{"formula": "gold at the [1-10] tilt Σ11 (113) symmetric coincidence-site-lattice grain boundary in FCC Cu", "case": "1 solute atom per 0.85 nm²", "xc": "RPBE", "remark": "the same calculation in r2SCAN missed its lab check", "impurity segregation energy from substitutional solution in bulk copper, energetically most favourable site (negative if bound) [eV]": -0.20}